LaPt3Sn in P2, bismuth dopant on a tin site, 1 in 6
functional: vdW-DF-cx
DOS near EF (about ±0.4 eV): 0.419 states/eV per atom

GePtTe(100) slab in Pca2_1, 12.5 Å film
functional: TPSS
remark: doubtful: it includes the strain energy of another functional's geometry
surface energy: 0.89 J m-2

Al6PtSr in P4/mmm, neutral interstitial hydrogen atom, 32-atom cell, from the pure elements
functional: r²SCAN
defect formation enthalpy ΔHf: 0.56 eV

barium sulfide in R-3m, under +0.8% of biaxial strain in the (111) plane
functional: HSE12
computed maximum bandgap in the neighbourhood of the Fermi energy: 3.385 eV
computed energy gap between occupied and unoccupied states: 3.385 eV
measured: unstrained BaS (Fm-3m): band gap 4.0 eV

Ag5AuTe8 in I-4
functional: r²SCAN
computed energy gap between occupied and unoccupied states: 0.074 eV

Ge4NbTa(110) slab in C2/m, 9.4 Å film
functional: PBEsol+SOC
DOS near EF (about ±0.2 eV): 0.571 states/eV per atom

InS2Sc(11-20) slab in P6_3/mmc, 5.5 Å film
functional: HSE06
E_vac − E_VBM: 4.63 eV

Cd3Hg2SeTe4 in R3m, As substituting for Te (next to 1 Cd and 3 Hg), 1 in 16
functional: r2SCAN+D4
remark: doubtful: it includes the strain energy of another functional's geometry
substitutional energy: 1.01 eV